Calculated properties

SrCa3O4 in Cmmm by HISS → computed HISS band gap 5.90 eV, computed HISS minimum direct gap minus fundamental gap 0.03 eV